First-principles data

At the SG4 level, ordered Sb3Te0.5Se1.5 [#6] shows an E_form of -0.11 eV/atom. At the DFT (PBEsol) level, RuNi3Cu2 [#156] shows an elastic stiffness constant C13 of 128.0 GPa, an elastic stiffness constant C33 of 376.6 GPa, an elastic stiffness constant C44 of 81.16 GPa, a maximum local spin moment of 0.607 Bohr magnetons, a Hill-averaged Poisson ratio of 0.319 and a polycrystalline P-wave velocity of 5.871 km/s. According to HSE06 hybrid DFT, the (001) surface of Pd2Ni [Immm] (12.2 Å film) has a WF of 4.21 eV. At the HSE06 hybrid DFT level, Mg substituting for Al (next to 9 Al and 3 Mn) in γ2-Mn5Al8 [R3m] (1 in 16) shows a N(E) within ~0.4 eV of EF of 0.426 states/eV per atom, an electron spin polarization in an energy window around EF of -31.83 %, a total spin moment per cell of 36.74 Bohr magnetons and a maximum local spin moment of 4.068 Bohr magnetons. According to r2SCAN meta-GGA, PtNiSi2 [P21/m] has a Debye temperature from elastic constants of 418.5 K. At the MACE-MPA-0 (machine-learned potential) level, RuInO4 [#13] (remark: not the ground state; without LO-TO splitting) shows an ω_max(Γ) of 632 cm^-1. At the HISS level, the (10-11) Cu3Si2 surface [#166] (d_slab = 4.6 Å) shows a calculated electronic band gap of 0.00 eV. According to HSEsol, the (10-10) BaZrO3 surface [#167] (d_slab = 3.4 Å) has an ionization potential (IP) of 6.51 eV.